Calculations on Ti2Nb2Mo5 [Immm, No. 71] with PET-MAD-S 1.6 (machine-learned potential) yield a bulk modulus K of 153 GPa.
Calculations on Be replacing Al in WAl12 [Im-3, No. 204] (2.08% Be-doped) with r²SCAN yield an a-axis lattice constant of 7.522 angstrom, an average of the 11 shortest interatomic distances from the doping site of 2.744 angstrom and a volumetric strain based on volume per atom of -0.642 %.